Calculated properties

According to r²SCAN+rVV10, a film of MoSe2(0001) (P63/mmc) on BaPdS2(010) (Cmcm) has an interfacial work of separation of 0.437 J m⁻², a shortest film–substrate distance of 3.51 Å and an interface dipole Δ of 0.858 eV.

At the r²SCAN+rVV10 level, a film of Au(110) (Fm-3m) on TiCoSb(110) (F-43m) shows a shortest film–substrate distance of 2.54 Å and an interface dipole Δ of 0.870 eV.

At the r²SCAN+rVV10 with HSE06 band edges level, the Co(111) (Fm-3m)/SrIn2P2(0001) (P63/mmc) interface (remark: this method failed a lab check: a barrier's change between two metals on one substrate) shows an electron Schottky barrier of 1.12 eV and a hole Schottky barrier of -0.116 eV.

According to r²SCAN+rVV10 with HSE06 band edges, Sr2Ta2O7(010) (Cmcm)/ZnF2(100) (P42/mnm) has a valence band offset of the film with respect to the substrate of 1.98 eV and a conduction band offset of the film with respect to the substrate of 0.182 eV.

According to HSE06 + spin-orbit coupling, the GaAs/GaAs0.1875P0.8125 interface, coherently strained to (001)-oriented GaAs has a conduction band offset of the second layer with respect to the first layer of 0.115 eV, a valence band offset of the first layer with respect to the second layer of 0.214 eV, a calculated band gap of the first layer of 1.30 eV and a calculated band gap of the second layer of 1.63 eV.

At the r²SCAN+rVV10 level, a film of SnTe(100) (Fm-3m) on Sr3GeO(010) (Pnma) shows an interfacial work of separation of 0.933 J m⁻², a shortest film–substrate distance of 2.07 Å and an interface dipole Δ of 1.86 eV.

According to r²SCAN+rVV10, a film of RuAl(100) (Pm-3m) on SrZn2P2(0001) (P-3m1), fit 2 has a shortest film–substrate distance of 2.36 Å and an interface dipole Δ of 0.412 eV.

According to r²SCAN+rVV10, a film of Ta(110) (Im-3m) on BaAgP(11-20) (P63/mmc), fit 2 (remark: this method failed a lab check: work of separation) has an interfacial work of separation of 2.48 J m⁻².